compound; case; functional; remark; stacking energy relative to AbA BcB [meV per unit cell]; perpendicular distance between facing atomic planes of neighbouring layers [Å]
a bilayer of WSSe (S-W-Se from the bottom) on WSSe (Se-W-S from the bottom) midway between AbA BcB and AbA CaC stacking; at +2% biaxial strain, sites lettered from the bottom, anions in capitals; optB86b-vdW; "not checked against measurements; sensitive to the choice of valence shells"; 17.10; 3.117